SiGe in Pmma
functional: RPA@r2SCAN
relative energy E$_{rel}$ (reference: P4322 ordering): 0.283 meV atom⁻¹